Simulation summary

Task: estimate the HSE06+D3(BJ) result for sulfur on the oxygen site near the a-HfO₂/1L-WS₂ interface (0.7 Å into the amorphous HfO2 from interface 1, at a site bonded to 2 Hf) (remark: one site in one model; a metastable level; this method missed its lab check).
Answer: vertical trap level above E_V of monolayer WS₂ for charge +1 to 0 1.00 eV, relaxation energy after the vertical transition from charge +1 to 0 0.67 eV, vertical trap level above E_V of monolayer WS₂ for charge 0 to +1 -0.09 eV, relaxation energy after the vertical transition from charge 0 to +1 0.42 eV and 1D configuration coordinate offset ΔQ, charge states +1/0 3.2 amu^½ Å